First-principles data

compound & space group & system & functional & remark & surface energy [J/m2] & experiment \\
\hline
Fe$_4$Ni$_3$ & P$\bar{1}$ & (221) surface & DFT (r2SCAN) & - & 2.29 & - \\
KCo$_4$Te$_4$ & Amm2 & (001) surface & DFT (r2SCAN) & may be polar & 0.26 & - \\
Lu$_3$As$_2$Se & Immm & (010) surface & DFT (r2SCAN) & - & 0.74 & - \\
3C-silicon carbide & - & (331) surface & r2SCAN+rVV10 & may be polar & 3.96 & SiC (phase not stated): mean surface energy = 2.8 J/m² (ceramic) \\
YMg$_4$Al$_7$C$_8$ & P3m1 & (10$\bar{1}$1) surface & DFT (r2SCAN) & - & 1.62 & - \\
KFePtO$_4$ & P2$_1$/m & (001) surface & r2SCAN+U & - & 0.46 & - \\
MgSi$_{10}$C$_{10}$ & P3m1 & (0001) surface & DFT (r2SCAN) & - & 1.11 & - \\
CdAs$_2$Cl$_2$ & R$\bar{3}$m & (0001) surface & r2SCAN+rVV10 & - & 0.11 & - \\
Tl$_3$InSb$_2$Te$_2$Se$_4$ & C2/m & (20$\bar{1}$) surface & DFT (r2SCAN) & - & 0.16 & - \\
In2Ge3SiS2 & P3m1 & (10-11) surface & r2SCAN+rVV10 & may be polar & 1.04 & - \\
Mg$_3$B$_4$O & R$\bar{3}$m & (01$\bar{1}$5) surface & DFT (r2SCAN) & - & 1.69 & - \\
BiScO$_4$ & P2/c & (11$\bar{1}$) surface & DFT (r2SCAN) & - & 1.18 & - \\
MgNi$_3$Rh$_3$P$_4$ & P$\bar{6}$m2 & (11$\bar{2}$1) surface, non-spin-polarized & DFT (r2SCAN) & - & 1.41 & - \\
zinc tin arsenide (ZnSnAs$_2$) & P$\bar{4}$2c & (103) surface & r2SCAN+rVV10 & - & 0.88 & - \\
GaSi$_2$Se & P3m1 & (11$\bar{2}$0) surface & r2SCAN+rVV10 & - & 1.27 & - \\
monoclinic CuB3SeS3(110) & C2/m & - & DFT (r2SCAN) & - & 0.61 & - \\